[DFT-r2SCAN] amorphous In-Ga-Zn oxide (In:Ga:Zn = 4:2:3), O atom (bonded to 2 In and 1 Zn; 3.92 Å from the defect) at an O vacancy holding two H (charge +2; as one H on metal and a hydroxyl; the missing O was bonded to 1 In, 1 Ga and 2 Zn; nearest metals Ga at 1.8 Å, Zn at 2.1 Å, In at 2.5 Å, Zn at 2.9 Å and Zn at 3.5 Å) (remark: not checked against measurements; a learned potential made the glass; without the cell's charged background, about 0.2 eV higher per unit of positive charge; with the core hole its sign may differ): O 1s binding energy shift without final-state effects, relative to the O average in the defect-free film = 0.29 eV, change in the atom's initial-state O 1s binding energy on introducing the defect = 0.14 eV
[r2SCAN+rVV10] clean (110) surface of molybdenum, etch step ClF3(g) → Cl (on 3 Mo) + 3 F (each on 3 Mo) (ClF3 breaking its Cl-F bond), 1.12 nm² cell (remark: not checked against measurements): reaction energy with the separated reactants as the zero of energy = -13.61 eV
[r2SCAN-D4//ωB97X-D3(BJ)] gas-phase electron-impact dissociative ionization SiI4 + e⁻ → I⁺ + SiI3 + 2e⁻ (remark: not checked against measurements): thermodynamic threshold energy at 0 K = 13.03 eV
[r2SCAN+rVV10 on rescaled rev-vdW-DF2 geometries] N substituting for one Si atom in the top layer of the Ni/Si-terminated NiSi(010) surface, axes b < a < c, N relaxes off the site (remark: the same calculation in rev-vdW-DF2 missed its lab check on pure metals; a host atom moved far off its site; metastable, as a structure with a displaced host atom lies lower): formation energy of substitutional N at the Si site relative to NH3(g) − 3/2 H2(g) and Si(s) = 2.10 eV, impurity segregation energy, E(this site) − E(same site type 5.0 Å deep) = -1.83 eV
[RPBE on rescaled r2SCAN geometries] MoP [No. 187], freestanding 0.84-nm-thick (10-10)-oriented thin film, 6 atomic layers, unlike faces with the top one P-terminated, with 9.7 F atoms/nm² adsorbed in an ordered layer on the top face, 300 K, current along [1-210] (remark: not checked against measurements): conductance per unit width in the ballistic limit = 7.49 G₀/nm, Sharvin conductance per unit cross section GSh/A = 0.686 ×10¹⁵ S/m², ballistic conductance per area normalized to the bulk value = 1.14, bulk-normalized conductivity (CRTA, same τ as bulk) = 0.729, ballistic conductance ratio G/G_clean (same crystallographic direction) = 0.975
[rev-vdW-DF2//r2SCAN+rVV10] amorphous HfO2 with 6.7×10¹⁴ OH/cm², full inhibitor layer of methoxytrimethylsilane (bound by SiMe3(OMe) + H* → SiC3H9* + CH4O), 1.19 nm² cell, 2.5 molecules per nm² (remark: r2SCAN+rVV10 missed its lab check on layers' densities and losses; one patch of a glass that a learned potential made): mean energy of reaction per molecule = -0.30 eV, reaction energy of putting back the most weakly held molecule = -0.13 eV
[harmonic transition-state theory on optB88-vdW//rev-vdW-DF2] reaction H2O* → OH* + H* on Si-terminated CoSi2(111) precovered with 5.4 SiCl per nm², 1.12 nm² cell (remark: the same calculation in rev-vdW-DF2 missed its lab check on clean surfaces' barriers; any barrier to entering the layer is left out): base-10 logarithm of the reaction probability per incident gas molecule at 300 °C, if not blocked by the layer = -1.7
[HSE06 on r2SCAN geometries] amorphous In2O3, O atom (bonded to 4 In; to 3 In without the defect; 2.83 Å from the defect) at an O vacancy holding two H (charge 0; as two H on metals; the missing O was bonded to 4 In; nearest metals In at 2.0 Å, In at 2.1 Å, In at 2.9 Å, In at 3.2 Å and In at 3.6 Å) (remark: such values missed their lab check; a learned potential made the glass; the structure isn't a minimum in HSE06): electric quadrupole coupling constant C_Q of the O-17 nucleus = 3.71 MHz
[DFT-r2SCAN] amorphous multicomponent oxide with In, Ga and Zn cations in a mole ratio of 1:3:6, O atom (bonded to 2 In and 2 Zn; 3.97 Å from the defect) at an O vacancy (charge 0; the missing O was bonded to 1 Ga and 3 Zn; nearest metals Zn at 1.5 Å, Ga at 1.5 Å, Zn at 2.0 Å, Zn at 2.3 Å and Zn at 3.4 Å) (remark: such values missed their lab check; a learned potential made the glass): electric quadrupole coupling constant C_Q of the O-17 nucleus = -2.48 MHz, quadrupole asymmetry parameter η = 0.71
[r2SCAN+rVV10] fluorine-terminated 4H-SiC(0001) with one Si-F bond per top-layer Si atom, etch step (*C)3SiF + H(g) → (*C)2SiHF + *C• (H• breaking the Si-C back bond, from the Si side), 0.98 nm² cell (remark: on the hexagonally stacked one of this polytype's two terraces): highest occupied orbital energy of the initial slab on the absolute vacuum scale = -8.52 eV, LUMO level of the slab before the etch step (E_vac = 0) = -5.75 eV, change Δp in the outward component of the cell's electric dipole moment from the starting surface to the activated complex = 0.04 e Å
[RPBE//rev-vdW-DF2] reaction Ta(CH3O)5(g) + 2 SiH2Cl2(g) → TaSi2(s) + 5 CO(g) + 15/2 H2(g) + 4 HCl(g) (remark: this method missed its lab check, putting depositions too far uphill): reaction energy (electronic) = 11.83 eV, thermodynamic driving force as ΔG of reaction at 200 °C, each gas at 1 bar = 1.67 eV, thermodynamic driving force as ΔG of reaction at 300 °C, each gas at 1 bar = -0.05 eV, thermodynamic driving force as ΔG of reaction at 400 °C, each gas at 1 bar = -1.77 eV
[r2SCAN ΔSCF on r2SCAN+rVV10 geometries] Ru(0001), with a quarter layer of O in hcp hollows (2×2), C atom (bonded to 2 H, N and C; C-N 1.46 Å, C-C 1.51 Å; one of 2 alike) of intact adsorbed NEt3, coverage 0.99 per nm² (remark: its lab check passed, but had no case like this): C 1s binding energy (referenced to the Fermi level, calibrated to one measured line) = 285.36 eV